Calculated properties

[r²SCAN+rVV10] H-Si(111) surface with each top Si atom singly terminated, etch step (*Si)SiH2Cl → *SiCl + SiH2(g) (SiH2 leaving), 1.15 nm² cell (remark: its k-points omit Γ, so the gap may be too wide): E_HOMO − E_vac of the slab before reaction = -5.23 eV, slab LUMO energy vs. vacuum before the reaction step = -3.79 eV, position of the slab's highest occupied electronic level after the step and loss of any gaseous product (vacuum level set to zero) = -5.25 eV, lowest unoccupied eigenvalue of the reacted slab, referenced to the vacuum level, with no gas-phase products present = -3.83 eV
[ωB97M-V//ωB97X-D3(BJ)] the gas-phase dissociation ScCl2⁺ → ScCl⁺ + Cl (remark: not checked against measurements): dissociation energy at 0 K = 4.27 eV